* amorphous InGaZnO4 of low density (4.75 g/cm³), O atom (bonded to 1 In, 1 Ga and 1 Zn; to 2 In, 1 Ga and 1 Zn without the defect; 2.78 Å from the defect) at an O vacancy holding one H (charge -1; as H on metal; the missing O was bonded to 2 In and 1 Ga; nearest metals Ga at 1.7 Å, In at 1.9 Å, Ga at 3.3 Å, Zn at 3.6 Å and In at 3.7 Å): r²SCAN (remark: not checked against measurements; a learned potential made the glass; it may ionize in a larger cell; metals trap two of the electrons, and in HSE06 such forms are almost never as stable as charge +1; without the cell's charged background, about 0.2 eV higher per unit of positive charge; with the core hole its sign may differ) ΔE<sub>B</sub>(O 1s, initial state) with respect to the pristine-film O average -0.47 eV, initial-state ΔBE(O 1s) vs. the same atom without the defect -0.59 eV